Calculated properties

Formula & Symmetry & System & Functional & Remark & Result \\
\hline
MgSb2O6 & No. 136 & (110) facet & r2SCAN+rVV10 & - & surface energy per unit area 1.6 J/m² \\
chalcopyrite BeSnAs2 & - & (101) facet & r2SCAN & - & surface energy per unit area 0.8 J/m² \\
PbAuO2 & No. 2 & - & r2SCAN & - & separation ΔE between the top valence band and the next lower band at the hole band edge 0.98 eV \\
LaMg5Ga2 & Amm2 & (100) surface & r2SCAN+rVV10 & - & surface energy per unit area 0.9 J/m² \\
Sc2GaTe & No. 166 & - & r2SCAN+rVV10 & - & bulk modulus K 71 GPa \\
CaMnTeO6 & No. 149 & - & HSE06 & - & calculated min. direct gap 4.46 eV; density 4.75 g cm⁻³; decomposition energy ΔEd (compound minus competing phases) -70 meV per atom \\
Ba4Sn3O10 & No. 139 & spin-unpolarized & r2SCAN & - & enthalpy of formation -2.5 eV/atom \\
Ti8C3N2 & No. 12 & pair: C N & a learned potential, in random cells that it relaxed and DFT didn't & - & ordering energy ΔE_ord from a machine-learned interatomic potential, in cells optimised with that potential and not with DFT 3 meV per atom \\
Ca2Au4Zn3 & Cmce & - & r2SCAN & - & net magnetic moment μ 0.0 μ_B/atom \\
MnZrI6 & No. 163 & - & r2SCAN+rVV10 & - & bulk modulus K 15 GPa \\
InAsTe3 & P21/m & - & rev-vdW-DF2 & - & density 6.34 g cm⁻³; decomposition energy ΔEd (compound minus competing phases) 14 meV per atom; density of states at the Fermi energy 0.12 per eV per atom \\
Sr7HoAl16Si16O64 & No. 147 & - & r2SCAN & - & volume 14 Å³ per atom \\
TmAgTe2 & No. 156 & (11-20) facet & r2SCAN & on (11−20), next to Ag, Te and Tm & H2 dissociation barrier starting from the gas-phase molecule at the r2SCAN level 1.014 eV; Ea(H2* dissociation, r2SCAN) 1.22 eV; energy of the H2 dissociation transition state with the r2SCAN functional 1.01 eV; r²SCAN co-adsorption energy of adjacent H2 fragments 0.55 eV \\
AgMnF4 & No. 14 & - & HSE06 & - & calculated Eg 3.5 eV \\
ZrPtGe & No. 62 & - & r2SCAN & - & enthalpy of formation -1.1 eV/atom \\
RuNb8Mo3O32 & No. 1 & (01-1) facet & r2SCAN & - & surface energy per unit area 0.8 J/m² \\
BiNb8Mo7O32 & Fmmm & - & r2SCAN+U & - & volume 12 Å³ per atom \\
CaZrAu2Ga2 & No. 187 & (10-12) facet & r2SCAN & - & surface energy per unit area 1.2 J/m² \\
ZnGa2S4 & No. 111 & - & HSE06 & - & calculated Eg 3.1 eV \\
VNiGa & P4mm & - & r2SCAN & - & G 66 GPa; modulus of elasticity 175 GPa \\
Cu13Ge2 & No. 2 & (2-10) facet & r2SCAN & - & surface energy per unit area 1.3 J/m² \\
Hf2CuSi2 & No. 12 & (20-1) facet & learned potential, on a structure that it relaxed and DFT didn't & - & ML-potential ΔE_ads(CO) on the ML-relaxed, not DFT-relaxed, structure -1.02 eV \\
CaGaH5 & No. 4 & - & r2SCAN & - & net magnetic moment μ 0.0 μ_B/atom \\
Heusler LiNi2Ge & Fm-3m & - & r2SCAN & - & minimum swap energy ΔE_swap over pairs of unlike atoms 0.32 eV \\